First-principles data

| crystal | symmetry | theory | conduction-band density of states effective mass [m₀] | effective electron mass mn* in the direction of lowest mass [m₀] | m*e along the heaviest axis [m₀] | interband spacing to the next-higher band at the electron band edge [eV] | valence-band DOS effective mass [m₀] | smallest principal effective mass of holes [m₀] |
|---|---|---|---|---|---|---|---|---|
| HfS3Zn | Cmc21, No. 36 | r2SCAN+rVV10 | 2.32 | 0.32 | 5.81 | 0.29 | 2.46 | 0.83 |
| Ca2IN | R-3m, No. 166 | r2SCAN+rVV10 | 1.396 | 0.54 | 0.643 | 0.91 | 5.152 | 3.221 |
| Pb3Se2Br2 | R-3m | r2SCAN | 0.35 | 0.21 | 1.28 | 1.30 | 0.49 | 0.36 |
| ClCuSTe | P21/c, No. 14 | r2SCAN+rVV10 | 2.11 | 0.80 | 3.07 | 0.02 | 6.66 | 2.26 |
| Tl3VO4 | P-3 | r2SCAN+rVV10 | 3.88 | 1.13 | 1.64 | 0.19 | 1.59 | 0.82 |
| K2PbIn2O6 | C2/m | r2SCAN | 0.41 | 0.35 | 0.59 | 3.49 | 9.84 | 2.02 |
| ISbZn2 | P-4m2, No. 115 | r2SCAN+rVV10 | 0.19 | 0.16 | 0.28 | 0.89 | 2.04 | 0.41 |
| 1T-PtS2 | P-3m1, No. 164 | r2SCAN+rVV10 | 1.17 | 0.34 | 0.36 | 1.01 | 3.36 | 0.74 |